At the r²SCAN level, Cr1 Mo1 O6 (space group Amm2) shows a lattice constant a of 6.845 Å, a lattice constant b of 5.790 Å, a lattice constant c of 5.718 Å, a density of 3.575 g/cm³, a mean distance to the nearest neighbour of 1.686 Å and a shortest distance from Cr to its first shell of neighbours of 1.591 Å.
According to GGA-PBEsol, Fe4 N1 (space group Pm-3m) (remark: doubtful) has a lattice constant a of 3.700 Å, a mean distance to the nearest neighbour of 2.003 Å, a shortest distance from Fe to its first shell of neighbours of 1.850 Å and a longest distance from Fe to its first shell of neighbours of 2.616 Å. Measurements on Fe4 N1 (Pm-3m) find a = 3.795 Å (antiperovskite, bulk).
At the GGA-PBEsol level, LiRhPtBi (space group F-43m) (at 9 GPa) shows a lattice constant a of 6.262 Å, a density of 13.90 g/cm³, a mean distance to the nearest neighbour of 2.712 Å, a shortest distance from Li to its first shell of neighbours of 2.712 Å, a longest distance from Li to its first shell of neighbours of 2.712 Å and a change in volume of -5.922 %.
At the GGA-PBE level, Al3 Pt2 (space group P-3m1) (at 12 gigapascals) shows a lattice constant a of 4.142 Å, a lattice constant c of 5.126 Å, a density of 10.27 g/cm³, a mean distance to the nearest neighbour of 2.473 Å, a shortest distance from Pt to its first shell of neighbours of 2.456 Å and a longest distance from Pt to its first shell of neighbours of 2.936 Å. Experimentally, Al3 Pt2 (hexagonal, P-3m1) at ambient pressure has a = 4.209 Å. Experimentally, Al3 Pt2 (phase not stated) at ambient pressure has a density of 9.862 g/cm³ (phase stable below 1794 K, X-ray).